According to HSE06, the tin-iron pair (Sn_Ga–Fe_Ga) in GaN (charge 0, spin 2, about Cs symmetry, nucleus: Ga with 4 N at 1.91 to 1.98 Å, 3.27 Å from the atom with the most spin, mean of 2 alike) (remark: the isotropic part lacks core polarization) has a Fermi contact term for ⁶⁹Ga of 7.32 MHz and a ⁶⁹Ga anisotropic hyperfine parameter b (A∥ = a + 2b) of 0.62 MHz. At the DD-PBE0 on HSE06 geometries level, a manganese-for-gallium substitution (Mn_Ga) in GaP (charge 0, spin 2, about C3v symmetry, nucleus: Ga with 4 P at 2.33 to 2.36 Å, 3.9 Å from the atom with the most spin, mean of 6 alike) (remark: the isotropic part lacks core polarization) shows a Fermi contact term for ⁶⁹Ga of 18.4 MHz and a ⁶⁹Ga anisotropic hyperfine parameter b (A∥ = a + 2b) of 0.96 MHz. According to r2SCAN on HSE06 geometries, the sulfur-magnesium pair (S_O–Mg_Ga) in beta-Ga2O3 (charge 0, spin 1/2, on the O site with 3 Ga at a mean 1.91 Å and the Ga site with 6 O at a mean 2.00 Å, about C1 symmetry, nucleus: Ga with 4 O at 1.82 to 1.88 Å, 2.89 Å from the atom with the most spin) (remark: this charge is never the stable one; the isotropic part lacks core polarization; in a test radical the isotropic part was over 25% off the all-electron value) has a Fermi contact term for ⁶⁹Ga of -38.6 MHz and a ⁶⁹Ga anisotropic hyperfine parameter b (A∥ = a + 2b) of -1.05 MHz. According to PBEsol on HSE06 geometries, the gallium-arsenic pair (Ga_As–As_Ga) in GaAs (charge +1, spin 1/2, about Cs symmetry, nucleus: Ga with 1 Ga at 2.39 Å and 3 As at 2.45 to 2.47 Å, 2.39 Å from the atom with the most spin) (remark: probably depends on the cell's size; sensitive to the k-mesh; rough, as it's sensitive to the k-mesh; the isotropic part lacks core polarization) has a Fermi contact term for ⁶⁹Ga of -33.0 MHz and a ⁶⁹Ga anisotropic hyperfine parameter b (A∥ = a + 2b) of -0.58 MHz. According to r2SCAN on HSE06 geometries, the vacancy-gallium pair (V_Mg–Ga_Mg) in MgO (charge +1, spin 1, about C2v symmetry, nucleus: Ga with 6 O at 1.97 to 2.10 Å, part of the defect, 3.57 Å from the atom with the most spin) (remark: the isotropic part lacks core polarization; in a test radical the isotropic part was over 25% off the all-electron value) has a Fermi contact term for ⁶⁹Ga of -5.16 MHz and a ⁶⁹Ga anisotropic hyperfine parameter b (A∥ = a + 2b) of 0.25 MHz. According to HSE06, Ga on Si's site next to S on O's site in α-quartz SiO2 in P3221 (charge 0, spin 1/2, about C1 symmetry, nucleus: Ga with 3 O at 1.76 to 1.79 Å and 1 S at 2.34 Å, part of the defect, 2.34 Å from the atom with the most spin) (remark: the isotropic part lacks core polarization) has a Fermi contact term for ⁶⁹Ga of -40.6 MHz and a ⁶⁹Ga anisotropic hyperfine parameter b (A∥ = a + 2b) of -1.92 MHz.